First-principles data

CuPt7 (space group Fm-3m), Pt-site Ni (NiPt) (next to 12 Pt), site fraction 1/28 | r2SCAN | mean density of states in a window of roughly ±0.4 eV centred on E_F: 1.134 states/eV per atom